Pt3Al (Pm-3m), Be substituting for Al, 1 in 8 by r2SCAN-L (remark: doubtful: it includes the strain energy of another functional's geometry) => substitution energy 1.80 eV
Ta2O5 (Cmmm), indium-on-tantalum substitution (In(Ta)), 1 in 12 by r²SCAN => substitution energy 8.99 eV
Cs3NaPb4 (P21/m), Sn substituting for Pb (5-fold site), 1 in 16 by GGA-PBEsol => substitution energy -0.12 eV
Cu4TiTe4 (I-42m), P substituting for Te, 1 in 16 by HSE (remark: doubtful: it includes the strain energy of another functional's geometry) => substitution energy 1.15 eV